Cs2LiAlP2 (Ibam)
functional: r2SCAN+rVV10
electron mass (along a): 0.51 m_e
electron mass (along c): 0.52 m_e
electron mass (along b): 3.4 m_e

monoclinic rubidium sodium protactinium telluride Rb2NaPaTe4 (P2/m)
functional: r2SCAN+rVV10
electron mass (along b): 3.1 m_e

AgCrSnSe4 (Imma)
functional: r²SCAN
electron mass (along c): 0.14 m_e
electron mass (along a): 0.18 m_e
electron mass (along b): 0.37 m_e

CaPbGa4O8 (Imm2)
functional: r²SCAN
electron mass (along b): 0.90 m_e
electron mass (along c): 1.2 m_e
electron mass (along a): 2.3 m_e